| Crystal | Symmetry | Functional | Remark | Formation energy from the elements [eV per atom] |
|---|---|---|---|---|
| trigonal ordered HfS0.25Se1.25Te0.5 | P3m1 | PET-OMat-S (machine-learned potential) | doubtful: it includes the strain energy of another functional's geometry | -1.22 |
| rhombohedral Mn2ZrPbO6 | R3 | PBE | doubtful: it includes the strain energy of another functional's geometry | -1.94 |
| tetragonal lead zirconium oxide (PbZrO3) | P4mm | r2SCAN | doubtful: it includes the strain energy of another functional's geometry | -2.71 |
| cubic Ti4Fe6CoGe6 | Im-3m | PBE | - | -0.41 |
| trigonal PbSi5C3Ge3 | P3m1 | PBE | doubtful: it includes the strain energy of another functional's geometry | 0.47 |
| WRu3O8 | Pmmm | r2SCAN | - | -1.44 |
| HfZr2S3Se3 | P3m1 | rev-vdW-DF2 | - | -1.54 |
| orthorhombic Co3NiTi2 | Amm2 | SevenNet-l3i5 (machine-learned potential) | doubtful: it relaxed to a cell whose proportions differ from the given one's by over 8% | -0.37 |